DFT results

1. Ti2NdLiO6 (R3, rhombohedral): r²SCAN, of the electrons alone, at long wavelengths refractive index 2.332, double refraction 0.099
2. UBaNa2OS4 (Imm2, orthorhombic): r²SCAN, of the electrons alone, at long wavelengths refractive index 2.266, double refraction 0.208
3. NbTaK2O6 (R3m, rhombohedral): r²SCAN, of the electrons alone, at long wavelengths refractive index 2.218, double refraction 0.051; vs observed: KTa0.5Nb0.5O3 (alloy): refractive index = 2.275 (film, at 488 nm)
4. Ta4K4Si3O18 (P-43m, cubic): r²SCAN, of the electrons alone, at long wavelengths refractive index 1.887, double refraction 0.000
5. Zn4TeS3 (P-43m, cubic): r²SCAN, of the electrons alone refractive index 2.466, double refraction 0.000
6. LiBaF3 (Pm-3m): r²SCAN, of the electrons alone, at long wavelengths refractive index 1.580, double refraction 0.000; vs observed: refractive index = 1.5 (at 589 nm)
7. Bi2O2Se (bismuth oxyselenide) (I4/mmm, tetragonal): r²SCAN, of the electrons alone, at long wavelengths refractive index 3.311, double refraction 0.414
8. LiBrClO2 (C2/m, monoclinic): r²SCAN, of the electrons alone, at long wavelengths refractive index 1.692, double refraction 0.533
9. ZrURb2O6 (P4mm, tetragonal): r²SCAN, of the electrons alone, at long wavelengths refractive index 2.178, double refraction 0.046
10. Hf3SrRa2O9 (P21/c, monoclinic): r²SCAN, of the electrons alone, at long wavelengths refractive index 2.075, double refraction 0.007
11. ferroelectric lithium niobate (R3c, rhombohedral): r²SCAN, of the electrons alone, at long wavelengths refractive index 2.214, double refraction 0.057; vs observed: refractive index = 2.3 (at 488 nm, 298 K), size of the birefringence = 0.09 (single crystal, at 589 nm)
12. paratellurite (tellurium dioxide): r²SCAN, of the electrons alone, at long wavelengths refractive index 2.239, double refraction 0.141; vs observed: refractive index = 2.35, size of the birefringence = 0.16 (paratellurite, single crystal, at 589 nm)